Compound & Symmetry & Theory & Mixing energy relative to In2Ga2P3As and In2Al2P3As in the Cmm2 structure [meV per atom] \\
\hline
GaAlIn2P3As & Cm & mBEEF & 1.137 \\